| compound | space group | system | theory | remark | substitutional energy [eV] |
|---|---|---|---|---|---|
| Ag2CuSbSe4 | No. 121 | point defect Li_Ag, 1/8 substitution | PET-MAD-S 1.6 (machine-learned potential) | - | -2.02 |
| L21 Co2FeSi | - | point defect W_Si, 1/8 substitution | HSE06 hybrid DFT | doubtful: it includes the strain energy of another functional's geometry | 4.32 |
| CdZn5SeTe5 | P3m1 | P substituting for Se, 1 in 4 | PET-OMat-S (machine-learned potential) | - | 1.28 |
| Rh2Ga2Ge | No. 164 | point defect Al_Ga, 1/12 substitution | r²SCAN+SOC | doubtful: it includes the strain energy of another functional's geometry | -0.58 |
| Ti6Al2N | No. 164 | point defect Ga_Al, 1/6 substitution | BEEF-vdW | doubtful: it includes the strain energy of another functional's geometry | -0.13 |
| δ′-niobium(III) nitride | - | point defect Pt_Nb, 1/18 substitution | PET-OMat-S (machine-learned potential) | - | 4.81 |
| Ba2LaNbO6 | No. 12 | point defect In_Nb, 1/4 substitution | SevenNet-l3i5+D3(BJ) (machine-learned potential) | - | 7.26 |
| L12 NbRu3 | No. 221 | point defect Ir_Ru, 1/24 substitution | PET-OMat-S (machine-learned potential) | - | -0.79 |
| B4 magnesium selenide | - | point defect Si_Se, 1/36 substitution | GGA-PBEsol | - | 5.31 |
| hexagonal cadmium(II) selenide | - | vanadium dopant on a Cd site, 1/18 substitution | r2SCAN meta-GGA | doubtful: the k-mesh, or the interpolation on it, may be too coarse | 0.61 |
| zinc metasilicate ilmenite | - | point defect Cr_Si, 1/8 substitution | HSE06 hybrid DFT | doubtful: it includes the strain energy of another functional's geometry | 3.07 |
| Li2CuRhO4 | No. 10 | point defect Al_Cu, 1/4 substitution | r2SCAN meta-GGA | - | -6.40 |
| Ba2Pd4SnSb3 | C222 | Ni substituting for Pd (site 2 of 3), 1 in 12 | HSE06 hybrid DFT | - | 0.91 |
| Sc3C2Sb | No. 194 | point defect Nb_Sc (3-fold site), 1/18 substitution | r²SCAN-L | doubtful: it includes the strain energy of another functional's geometry | -1.16 |
| Pt2B | P63/mmc | Cd substituting for Pt, 1 in 16 | r²SCAN+SOC | - | -0.05 |
| α-La2W2O9 | - | point defect As_W (5-fold site), 1/4 substitution | r2SCAN meta-GGA | doubtful: two programs disagree under PBEsol | 5.53 |